## NbMnSi (P-62m), Ga_Si (next to 6 Mn and 3 Nb), 16.7% Ga-doped
WC results
density of electronic states g(E) within roughly 0.4 eV on either side of the Fermi level: 0.762 states/eV per atom
near-E_F spin polarization: 19.81 %
net spin magnetic moment per cell: 2.817 μ_B
largest atomic spin magnetic moment: 0.546 μ_B

## NbW3S8 (Pmm2), V_W⁰ (site 3 of 3), 24-atom simulation cell
LDA results
density of electronic states g(E) within roughly 0.4 eV on either side of the Fermi level: 0.569 states/eV per atom

## SrHfSe6, Hf_Sr⁰ in a sheet, 32-atom simulation cell
r2SCAN results
density of electronic states g(E) within roughly 0.4 eV on either side of the Fermi level: 0.209 states/eV per atom

## Si5Ge2C (P-42m)
PBEsol results
density of electronic states g(E) within roughly 0.4 eV on either side of the Fermi level: 0.106 states/eV per atom
G_Hill: 65.99 GPa
isotropic Young's modulus in the Voigt–Reuss–Hill (VRH) scheme: 163.3 GPa
enthalpy of mixing ΔH_mix from the P-43m end members Si5Ge3 and Si5C3: 129.6 meV/atom
ν_H: 0.237
Vickers hardness H_V from an empirical formula: 9.965 GPa